Simulation summary

At the rMS-RPBEl level, MnFe2Pd2Ni7 (space group Pmm2) (-1.5% biaxial strain in the (001) plane) shows a net moment of 1.27 μB per atom.

According to PBEsol, NbPd₄Ti (space group #12) has a bulk modulus of 203 GPa.